First-principles data

amorphous InGaZnO4 of low density (5.24 g/cm³), In atom (bonded to 5 O at 2.05 to 2.23 Å), defect-free, quenched sample 8 | DFT (r2SCAN) (remark: such values missed their lab check, which had only other elements; a learned potential made the glass) | ¹¹⁵In NMR quadrupolar coupling parameter C_Q: 243 MHz | electric field gradient asymmetry parameter: 0.77
amorphous In-Ga-Zn oxide (In:Ga:Zn = 10:1:1), In atom (bonded to 6 O; to 5 O without the defect; 2.51 Å from the defect) at interstitial H (charge +1; as a hydroxyl; nearest metals In at 2.5 Å, In at 2.6 Å, In at 2.8 Å, In at 2.9 Å and In at 2.9 Å) | HSE06 on r²SCAN geometries (remark: such values missed their lab check, which had only other elements; a learned potential made the glass; the structure isn't a minimum in HSE06; includes a lasting rearrangement of the glass) | ¹¹⁵In NMR quadrupolar coupling parameter C_Q: -172 MHz
amorphous In2O3, In atom (bonded to 5 O at 2.04 to 2.22 Å) (the higher in coupling of 2 such), quenched sample no. 1, free of defects | DFT (r2SCAN) (remark: such values missed their lab check, which had only other elements; a learned potential made the glass) | ¹¹⁵In NMR quadrupolar coupling parameter C_Q: 178 MHz | electric field gradient asymmetry parameter: 0.51
a-InGaZnO (In:Ga:Zn = 3:1:1), In atom (bonded to 6 O; 2.61 Å from the defect) at interstitial H (charge -1; as a hydroxyl; nearest metals In at 2.5 Å, In at 2.6 Å, In at 2.7 Å, Zn at 2.8 Å and In at 2.8 Å) | LAK on r²SCAN geometries (remark: such values missed their lab check, which had only other elements; a learned potential made the glass; metals trap two of the electrons, and in HSE06 such forms are almost never as stable as charge +1; includes a lasting rearrangement of the glass) | ¹¹⁵In NMR quadrupolar coupling parameter C_Q: 214 MHz